wurtzite aluminium nitride [#186], complex formed by Al-site Hf and Al-site Si, in its lowest form at each charge by DD-r2SCAN (remark: its two charges lie on unlike sites or axes; not checked against measurements) => acceptor ionization energy (0/-1) 5.47 eV, shift per unit pressure of the (0/-1) defect level measured from the valence band edge, ET − EV 28 meV/GPa, pressure dependence of the (0/-1) level depth below EC, d(EC − ET)/dP 16 meV/GPa
α-aluminium oxide, Al-site Cu, net spin 1 μB at charge +1 and 2 μB at charge 0 by r2SCAN (remark: this method missed its lab check) => trap level Et − Ev (+1/0) 0.18 eV, donor ionization energy (+1/0) 6.98 eV
BiSbTe3 [#10], interstitial Ti, an ordered alloy by r2SCAN+rVV10 with HSE06 band edges (remark: an unsure finite-size correction; a lower state may be missing; spin-orbit coupling matters here, and is left out; less sure for a partly filled d or f shell; this method missed its lab check) => trap level Et − Ev (+3/+2) 0.30 eV, trap depth Ec − Et (+3/+2) 0.30 eV, trap level Et − Ev (+2/0) 0.59 eV, trap depth Ec − Et (+2/0) 0.01 eV
ferroelectric LiTaO3 [R3c], vanadium (V, which isn't a vacancy) on Li's site by HSE06 (remark: a charge may not be stable; less sure for a partly filled d or f shell; the host's gap is unsure; this method missed its lab check) => trap level Et − Ev (+1/0) 5.20 eV, donor ionization energy (+1/0) 0.23 eV
diamond cubic elemental silicon, substitutional Cd dopant, net spin 1 μB at charge -1 and 0 μB at charge -2 by HISS (remark: this method missed its lab check) => trap level Et − Ev (-1/-2) 1.00 eV, trap depth Ec − Et (-1/-2) 0.42 eV; vs expt.: Si (Fd-3m): defect level above the valence band = 0.55 eV (for Cd, double acceptor, (0/-), substitutional), defect level below the conduction band = 0.45 eV (for Cd, double acceptor, (-/--), substitutional)
wurtzite beryllia, Be-site W by DD-RSH-CAM (remark: spin-orbit coupling matters here, and is left out; less sure for a partly filled d or f shell; the host's gap may be too wide) => trap level Et − Ev (-2/-3) 9.80 eV, trap depth Ec − Et (-2/-3) 1.86 eV, trap level Et − Ev (-3/-4) 10.14 eV, trap depth Ec − Et (-3/-4) 1.52 eV
4H-carborundum, complex formed by C-site S and a C interstitial, on the hexagonal site of C, net spin 1 μB at charge +1 and 0 μB at charge 0, in a metastable form at charge 0 by HISS (remark: this method missed its lab check) => trap level Et − Ev (+1/0) 2.02 eV, donor ionization energy (+1/0) 1.66 eV
zinc-blende gallium(III) phosphide [#216], Ga-site Ag, net spin 1 μB at charge -1 and 0 μB at charge -2 by HISS (remark: this method missed its lab check) => trap level Et − Ev (-1/-2) 0.97 eV, trap depth Ec − Et (-1/-2) 1.57 eV
zirconium orthosilicate (ZrSiO4) [#141], Si-site K by HSE06 (remark: the host's gap may be too narrow) => trap level Et − Ev (+2/+1) 1.70 eV, trap depth Ec − Et (+2/+1) 4.76 eV, trap level Et − Ev (-1/-3) 3.08 eV, trap depth Ec − Et (-1/-3) 3.38 eV
m-hafnium dioxide, complex formed by Hf-site Al and Hf-site Al, net spin 1 μB at charge -1 and 0 μB at charge -2, in a metastable form at charge -2 by r2SCAN (remark: one charge is never the lowest (negative U); this method missed its lab check) => trap level Et − Ev (-1/-2) 0.61 eV, trap depth Ec − Et (-1/-2) 3.98 eV
alpha-quartz GeO2 [P3121], Rh on Ge's site by r2SCAN with HSE06 band edges (remark: less sure for a partly filled d or f shell; a charge may not be stable; an unsure finite-size correction; the host's gap may be too narrow) => trap level Et − Ev (-1/-3) 5.45 eV, trap depth Ec − Et (-1/-3) 0.04 eV
α-quartz SiO2 [P3221], B on Si's site next to Ge on Si's site, net spin 1 μB at charge -2 and 0 μB at charge -3, in a metastable form at charge -3 by r2SCAN (remark: one charge is never the lowest (negative U); the pair isn't bound at some charges; an unsure charge correction; this method missed its lab check) => trap level Et − Ev (-2/-3) 6.19 eV, trap depth Ec − Et (-2/-3) 0.42 eV
beta-trisilicon tetranitride, Si-site Tc, net spin 1 μB at charge -2 and 0 μB at charge -3, in a metastable form at charge -2 by HISS (remark: one charge is never the lowest (negative U); this method missed its lab check) => trap level Et − Ev (-2/-3) 3.93 eV, trap depth Ec − Et (-2/-3) 2.70 eV